Simulation summary

crystal; symmetry; case; method; remark; ⁷⁵As isotropic hfcc [MHz]; ⁷⁵As dipolar hyperfine coupling A_dip (A∥ = A_iso + 2A_dip) [MHz]
zinc blende AsGa; F-43m; V_Ga-Sn_Ga associate, charge -1, spin 1/2, about C1 symmetry, nucleus: As with 4 Ga at 2.45 to 2.48 Å, 4.07 Å from the atom with the most spin, the lower in isotropic coupling's size of 2 such; DD-PBE0 on HSE06 geometries; "probably depends on the cell's size; sensitive to the k-mesh; the isotropic part lacks core polarization"; 13.7; 14.3